First-principles data

hcp-Ru(0001) slab with one Ta atom adsorbed per supercell, surface unit cell of area 101 Å²
functional: DFT (r2SCAN)
average Ru–Ta bond length between deposited atoms and the substrate: 2.39 angstrom

hcp Ru(10-10) under a thin melt-quenched Ta layer, layer of 26 atoms per nm², mean of 2 samples, cut with its top layer 0.78 Å above the next, 92 Å² surface cell
functional: DFT (r2SCAN)
remark: a learned potential made the layer; the samples are probably one ordered structure
average Ru–Ta bond length between deposited atoms and the substrate: 2.88 angstrom